formula  case  method  remark  change in adsorption energy relative to the clean surface (positive = weaker binding) [eV]
MoO2Cl adsorbed on the Mo(110) surface precovered with 8.0 × 10^14 O atoms/cm²  surface cell area 1.12 nm²  optB88-vdW//rev-vdW-DF2  the same calculation in rev-vdW-DF2 missed its lab check on clean surfaces; the layer rearranges into a higher form than its reference, and a lower one may exist; an adsorbed state may be short-lived  1.34
HCOOH adsorbate on Ru(0001) precovered with ethylcyclopentadienyl at an areal density of 1.9 nm⁻²  surface cell area 1.59 nm²  r²SCAN+rVV10//rev-vdW-DF2  the same calculation in rev-vdW-DF2 missed its lab check on clean surfaces; the clean surface's cell may differ in width  0.10
RhCp(CO)2 adsorbed on Rh(111) precovered with 5.1 O per nm²  surface cell area 1.57 nm²  optB88-vdW//rev-vdW-DF2  the same calculation in rev-vdW-DF2 missed its lab check on clean surfaces; it may split as it lands  0.40
atomic hydrogen adsorbed on iridium (111) with silicon preadsorbed at 15.5 atoms/nm²  surface cell area 1.61 nm²  rev-vdW-DF2  this method missed its lab check on clean surfaces; the clean surface's cell may differ in width  0.47